{"compound": "nitrogen atom adsorbed on the clean (110) facet of IrO2", "system": "adsorbate surface density 0.83 × 10¹⁸ m⁻²", "method": "rev-vdW-DF2", "remark": "the thin slab distorts; at best metastable, as a reacted form is lower in r2SCAN+rVV10; a bond of the surface opens", "shortest N(adsorbate)-Ir(surface) bond length [angstrom]": 1.89}
{"compound": "NH2 adsorbed on F-precovered Ir(211) with 14.6 F atoms per nm²", "system": "1.09 nm² of surface per periodic cell", "method": "rev-vdW-DF2", "remark": "the layer rearranges into a higher form than its reference, and a lower one may exist; the layer has a lower arrangement that the search missed", "shortest adsorbate-to-substrate N–Ir bond distance [angstrom]": 2.03, "N-H bond length of the adsorbed species [angstrom]": 1.03}